Simulation summary

bare W(110) versus amorphous Si3N4 with 4.3 NH2 and 4.3 NH per nm², initial uptake of HfCl4 after the inhibitor butyltrihydroxysilane (100 Pa; a layer with a one-molecule gap in each cell wherever it stays), precursor at 10 Pa by transition-state theory on rev-vdW-DF2//r2SCAN+rVV10 (no better than guessing on published processes) (remark: this method missed its lab check on sticking probabilities; first steps on ideal surfaces, not a film's selectivity; one patch of a glass that a learned potential made; the slab has a lower form; this approach missed its lab check on selectivity; uptake on Si3N4 may be too high; uptake on W(110) is rough) → decadic logarithm of the uptake rate ratio r(W(110))/r(Si3N4) at 150 °C -10.2, decadic logarithm of the uptake rate ratio r(W(110))/r(Si3N4) at 250 °C -9.2, decadic logarithm of the uptake rate ratio r(W(110))/r(Si3N4) at 350 °C -8.5